According to PBEsol on r²SCAN+rVV10 geometries, a free-standing (001) film of 6 cation layers cut from polar orthorhombic (Pca21) ZrO2 (polar axis c, with 1 H2O taken up on each face per 27 Å² cell, faces named by its polarization as cut) (remark: not checked against measurements; the film left that phase as it relaxed, and what it became depends on the search) has a surface excess energy per unit area relative to the parent crystal and gaseous H<sub>2</sub>O at 0 K, averaged over both sides of 0.426 J/m^2 and a formation energy relative to monoclinic P21/c bulk and gas-phase H<sub>2</sub>O at 0 K of 170.6 meV per cation. At the one-shot HSE06 on r²SCAN+rVV10 orbitals and geometries level, a freestanding (100)-oriented Hf<sub>0.5</sub>Zr<sub>0.5</sub>O<sub>2</sub> thin film 8 cation layers thick, cut from the ferroelectric orthorhombic Pca2_1 phase ([001] polar axis, layer-by-layer Hf/Zr ordering, in-plane lattice vectors relaxed, as-cut reference areas, adsorbate-free, faces assigned by as-cut polarity) (remark: not checked against measurements; the film left that phase as it relaxed, and what it became depends on the search) shows a slab energy in excess of the bulk crystal divided by the total area of both surfaces of 1.116 J/m^2 and a relative energy ΔE referenced to monoclinic P21/c bulk of 288.2 meV per cation.